DFT results

ScGaN₂ (Cm, no. 8), under uniaxial strain of +2% in the [010] direction by PET-OMAD-S (machine-learned potential) → cell volume per atom 12.4 Å^3/atom
ZnPbGeO₄ (Pmc2₁, no. 26) by r2SCAN → cell volume per atom 13.1 Å^3/atom
As₂STeSe (P2/m, no. 10), lattice parameters set to Sb₂STeSe values by r²SCAN+rVV10 → average nearest-neighbor distance ⟨dNN⟩ 2.709 Å, average distance from the As site to its 6 nearest neighbors 2.791 Å
Ti2AuB2 (Cmmm) by SOGGA → calculated band gap 0.00 eV